compound	system	functional	remark	result
a-HfO2 with a surface OH coverage of 6.7 per nm²	SiH3Cl adsorbed, supercell area of 1.19 nm²	r2SCAN+rVV10	one patch of a glass that a learned potential made	adsorption-induced change in cell dipole moment, positive with the positive end outward -0.61 e Å; ΔE_ZPE of adsorption 0.06 eV; harmonic-limit adsorption entropy at 250 °C, 1 bar -171 J/(mol K)
bare Ru(0001) surface	H2O adsorbed on a full inhibitor layer of octylphosphonic acid (bound by OctPO3H2 → PC8H18O3* + ½ H2; 5.7 per nm²), supercell area of 1.57 nm²	r2SCAN+rVV10	includes a rearrangement of the surface	adsorption-induced change in cell dipole moment, positive with the positive end outward -0.13 e Å; work function change upon adsorption 0.15 eV; ΔE_ZPE of adsorption 0.12 eV; harmonic-limit adsorption entropy at 250 °C, 1 bar -162 J/(mol K)
amorphous Al2O3 carrying chemisorbed O-Co(C5H5)* (from CoCp2 + O-H*, CpH eliminated), 7.2 OH per nm²	H2 adsorbed, supercell area of 1.11 nm²	r2SCAN+rVV10	includes a rearrangement of the surface; one patch of a glass that a learned potential made; the precursor's own reaction is doubtful; the slab has a lower form	adsorption-induced change in cell dipole moment, positive with the positive end outward 0.37 e Å; ΔE_ZPE of adsorption 0.17 eV; harmonic-limit adsorption entropy at 250 °C, 1 bar -125 J/(mol K)
β-Si3N4(0001) with 6.0 OH and 6.0 NH per nm², carrying the product of O-H* + Mo(PhEt)2 → O-Mo(PhEt)(PhEt·H)*	H2 adsorbed, 1.50 nm² cell	r2SCAN+rVV10	the reference surface relaxed to a lower form; the slab has a lower form	adsorption-induced change in cell dipole moment, positive with the positive end outward -0.02 e Å; ΔE_ZPE of adsorption 0.06 eV; harmonic-limit adsorption entropy at 250 °C, 1 bar -72 J/(mol K)
TiN(111), with a full layer of O in the places of the next N, and H on one O in three, carrying the product of O-H* + Ru(EtCp)(NC4H4) → O-Ru(EtCp)* + pyrrole	H2 adsorbed, supercell area of 0.93 nm²	r2SCAN+rVV10	the precursor's own reaction is doubtful	adsorption-induced change in cell dipole moment, positive with the positive end outward -0.02 e Å; work function change upon adsorption 0.03 eV; ΔE_ZPE of adsorption 0.06 eV; harmonic-limit adsorption entropy at 250 °C, 1 bar -78 J/(mol K)
bare W(110) surface	H2 adsorbed on a full inhibitor layer of HCOOH (bound by HCOOH → CHO2* + ½ H2; 7.4 per nm²), supercell area of 1.48 nm²	r2SCAN+rVV10	-	adsorption-induced change in cell dipole moment, positive with the positive end outward -0.02 e Å; work function change upon adsorption 0.02 eV; ΔE_ZPE of adsorption 0.07 eV; harmonic-limit adsorption entropy at 250 °C, 1 bar -81 J/(mol K)
bare Co(0001) surface	bis(tert-butylimido)bis(dimethylamido)molybdenum adsorbed, supercell area of 1.47 nm²	r2SCAN+rVV10	-	adsorption-induced change in cell dipole moment, positive with the positive end outward 1.47 e Å; work function change upon adsorption -1.80 eV; ΔE_ZPE of adsorption 0.03 eV; harmonic-limit adsorption entropy at 250 °C, 1 bar -293 J/(mol K)
α-cristobalite SiO2(101) slab terminated with NH2 at 4.9 groups/nm²	methoxo(methyl)bis(methylcyclopentadienyl)hafnium adsorbed, supercell area of 1.63 nm²	r2SCAN+rVV10	the slab has a lower form; the surface is metastable, as it has a lower form	adsorption-induced change in cell dipole moment, positive with the positive end outward -0.47 e Å; ΔE_ZPE of adsorption 0.03 eV; harmonic-limit adsorption entropy at 250 °C, 1 bar -205 J/(mol K)
AlN(0001), with NH2 on three in four of the top Al atoms and NH3 on the rest, carrying the product of N-H* + Ru(EtCp)(dmpd) → N-Ru(EtCp)* + Hdmpd	H2 adsorbed, 1.00 nm² cell	r2SCAN+rVV10	the polar slab has an unscreened field; the precursor's own reaction is doubtful	adsorption-induced change in cell dipole moment, positive with the positive end outward 0.06 e Å; ΔE_ZPE of adsorption 0.04 eV; harmonic-limit adsorption entropy at 250 °C, 1 bar -58 J/(mol K)
bare TaN(100) (cubic, distorted)	H2 adsorbed on a full inhibitor layer of pyridine (bound by pyridine → C5H4N* + ½ H2; 5.2 per nm²), supercell area of 1.54 nm²	r2SCAN+rVV10	its electronic state is in doubt; the ideal slab's distortion is peculiar to this cell	adsorption-induced change in cell dipole moment, positive with the positive end outward 0.00 e Å; work function change upon adsorption 0.00 eV; ΔE_ZPE of adsorption 0.04 eV
Cu2O(100) with 5.6 bridging OH per nm² (a model of copper's native oxide), carrying the product of O-H* + Ru(dmpd)2 → O-Ru(dmpd)* + Hdmpd	H2 adsorbed, 1.43 nm² cell	r2SCAN+rVV10	a bond of the adsorbed molecule is much longer than in the gas; the precursor's own reaction is doubtful; the reference surface relaxed to a lower form	adsorption-induced change in cell dipole moment, positive with the positive end outward 0.03 e Å; ΔE_ZPE of adsorption 0.14 eV; harmonic-limit adsorption entropy at 250 °C, 1 bar -127 J/(mol K)
OH- and H-passivated Si(100)-(2×1) with one of each on every dimer and the OH groups lined up on a single side of the row	MoCl5 adsorbed, supercell area of 1.18 nm²	r2SCAN+rVV10	a lower, reacted state exists; includes a surface proton's move	adsorption-induced change in cell dipole moment, positive with the positive end outward -0.92 e Å; ΔE_ZPE of adsorption 0.00 eV; harmonic-limit adsorption entropy at 250 °C, 1 bar -216 J/(mol K)
amorphous Si2N2O slab bearing NH2 (1.7 nm⁻²), OH (3.4 nm⁻²) and NH (3.4 nm⁻²)	bis(cyclopentadienyl)ruthenium adsorbed, supercell area of 1.18 nm²	r2SCAN+rVV10	one patch of a glass that a learned potential made; the slab has a lower form	adsorption-induced change in cell dipole moment, positive with the positive end outward 0.28 e Å; ΔE_ZPE of adsorption 0.04 eV; harmonic-limit adsorption entropy at 250 °C, 1 bar -164 J/(mol K)
bare Pt(111)	H2O adsorbed on a full inhibitor layer of 3-hexyne (bound by hexyne → C6H9* + ½ H2; 3.0 per nm²), 1.67 nm² cell	r2SCAN+rVV10	-	adsorption-induced change in cell dipole moment, positive with the positive end outward -0.14 e Å; work function change upon adsorption 0.15 eV; ΔE_ZPE of adsorption 0.04 eV; harmonic-limit adsorption entropy at 250 °C, 1 bar -100 J/(mol K)
clean C54-TiSi2(001)	(cyclopentadienyl)trimethoxohafnium adsorbed, supercell area of 1.57 nm²	r2SCAN+rVV10	the slab has a lower form	adsorption-induced change in cell dipole moment, positive with the positive end outward 0.32 e Å; work function change upon adsorption -0.39 eV; ΔE_ZPE of adsorption 0.05 eV; harmonic-limit adsorption entropy at 250 °C, 1 bar -279 J/(mol K)
amorphous MoO3 with 4.1 OH per nm² (a model of molybdenum's native oxide), carrying the product of Ru(cymene)(chd) → Ru(cymene)* + chd	H2 adsorbed, 1.46 nm² cell	r2SCAN+rVV10	includes a rearrangement of the surface; one patch of a glass that a learned potential made; the precursor's own reaction is doubtful	adsorption-induced change in cell dipole moment, positive with the positive end outward 0.14 e Å; ΔE_ZPE of adsorption 0.15 eV; harmonic-limit adsorption entropy at 250 °C, 1 bar -119 J/(mol K)
bare Cu(111)	H2 adsorbed on a full inhibitor layer of thiophene (bound by thiophene → C4H3S* + ½ H2; 4.7 per nm²), 1.48 nm² cell	r2SCAN+rVV10	-	adsorption-induced change in cell dipole moment, positive with the positive end outward -0.01 e Å; work function change upon adsorption 0.02 eV; ΔE_ZPE of adsorption 0.04 eV; harmonic-limit adsorption entropy at 250 °C, 1 bar -62 J/(mol K)
wurtzite CoO(0001) with 5.7 bridging OH per nm² (a model of cobalt's native oxide)	(cyclopentadienyl)tris(dimethylamido)hafnium adsorbed, 1.40 nm² cell	r2SCAN+rVV10	includes a rearrangement of the surface	adsorption-induced change in cell dipole moment, positive with the positive end outward 0.22 e Å; ΔE_ZPE of adsorption 0.15 eV; harmonic-limit adsorption entropy at 250 °C, 1 bar -297 J/(mol K)
amorphous WO3 slab with a surface OH density of 4.1 per nm², modeling the native oxide on tungsten	tricarbonyl(1,3-cyclohexadiene)ruthenium adsorbed, supercell area of 1.46 nm²	r2SCAN+rVV10	one patch of a glass that a learned potential made	adsorption-induced change in cell dipole moment, positive with the positive end outward 0.05 e Å; ΔE_ZPE of adsorption 0.02 eV; harmonic-limit adsorption entropy at 250 °C, 1 bar -189 J/(mol K)
hydroxylated monoclinic ZrO2(-111), with 4.5 bridging OH per nm², carrying the product of O-H* + Mo(NtBu)2(NMe2)2 → O-Mo(NtBu)2(NMe2)* + HNMe2	H2 adsorbed, 1.33 nm² cell	r2SCAN+rVV10	-	adsorption-induced change in cell dipole moment, positive with the positive end outward 0.02 e Å; ΔE_ZPE of adsorption 0.06 eV; harmonic-limit adsorption entropy at 250 °C, 1 bar -76 J/(mol K)
amorphous TiO2 with 4.1 OH per nm²	Mo(C6H6)2 adsorbed, 1.46 nm² cell	r2SCAN+rVV10	an electron probably moves on adsorption; one patch of a glass that a learned potential made; the adsorbed molecule is an ion	adsorption-induced change in cell dipole moment, positive with the positive end outward 0.89 e Å; ΔE_ZPE of adsorption 0.06 eV; harmonic-limit adsorption entropy at 250 °C, 1 bar -164 J/(mol K)
disordered RuO2 layer on Ru(0001), with 3.8 OH per nm² (a model of ruthenium's native oxide)	H2 adsorbed on a full inhibitor layer of aniline (bound by aniline + OH* → C6H6N* + H2O; 3.8 per nm²), 1.57 nm² cell	r2SCAN+rVV10	one patch of a glass that a learned potential made	adsorption-induced change in cell dipole moment, positive with the positive end outward -0.01 e Å; work function change upon adsorption 0.00 eV; ΔE_ZPE of adsorption 0.07 eV; harmonic-limit adsorption entropy at 250 °C, 1 bar -84 J/(mol K)
Ge(100)-(2×1) with two H per dimer, one on each dimer atom	SiHCl3 adsorbed, supercell area of 1.28 nm²	r2SCAN+rVV10	-	adsorption-induced change in cell dipole moment, positive with the positive end outward 0.07 e Å; ΔE_ZPE of adsorption 0.01 eV; harmonic-limit adsorption entropy at 250 °C, 1 bar -153 J/(mol K)